At the DFT (r2SCAN) level, the (Mn_Ga + B_Ga) complex in GaN (charge +1, C1 symmetry, local vibrational mode: the 5th highest of 10, in a phonon gap) (remark: its lab check passed, but had no case like this) shows a harmonic vibrational frequency shift on substituting ¹⁰B for the defect's ¹¹B of 2.3 cm-1.
According to DFT (r2SCAN), the (Si_C + S_C) complex in 4H-SiC (4H polytype, charge +2, C1 symmetry, local vibrational mode: the highest of 3, in a phonon gap) (remark: its lab check passed, but had no case like this) has a ²⁸Si→³⁰Si isotope shift of the harmonic frequency for the defect's Si atom of -10.9 cm-1.
According to DFT (r2SCAN), the (O_i + Zr_Y) complex in cubic Y2O3 (charge -2, C1 symmetry, local vibrational mode: the highest of 2, mainly a stretch of Zr-O) (remark: its lab check passed, but had no case like this) has a harmonic wavenumber shift Δν on substituting ¹⁸O for ¹⁶O at the defect's oxygen site of -11.7 cm-1.
According to DFT (r2SCAN), the (Si_Zn + Mg_Zn) complex in ZnO (charge +2, Cs symmetry, local vibrational mode: the 8th highest of 9 found about its light atoms, in a phonon gap) (remark: its lab check passed, but had no case like this; further local modes may be missing) has a harmonic wavenumber shift Δν̃ of the ²⁶Mg-labelled defect relative to the ²⁴Mg defect of -4.7 cm-1.
At the DFT (r2SCAN) level, Si on La's site next to a vacancy of O in hexagonal La2O3 (P-3m1) (charge +1, at a 4-fold site of O, C1 but nearly Cs symmetry, local vibrational mode: the 2nd highest of 3) (remark: its lab check passed, but had no case like this) shows a ²⁸Si→³⁰Si isotope shift of the harmonic frequency for the defect's Si atom of -4.1 cm-1.
According to DFT (r2SCAN), the (O_i + H_i) complex in ferroelectric orthorhombic HfO2 (charge -3, C1 symmetry, local vibrational mode: the 4th highest of 4, mostly of atoms other than the defect's H and O) (remark: its lab check passed, but had no case like this; may lie within the host's longitudinal optical band) has a harmonic wavenumber shift Δν on substituting ¹⁸O for ¹⁶O at the defect's oxygen site of -2.5 cm-1.
According to DFT (r2SCAN), the (Ga_Hf + C_O) complex in ordered Hf0.5Zr0.5O2 (No. 7) (polar orthorhombic phase, Hf and Zr in alternate (001) planes, charge +3, at a 3-fold site of O, C1 symmetry, local vibrational mode: the 4th highest of 4) (remark: its lab check passed, but had no case like this; the structure may be metastable in r2SCAN; may lie within the host's longitudinal optical band) has a harmonic isotope shift ν(¹³C) − ν(¹²C) for substitution of the defect C atom of -4.6 cm-1.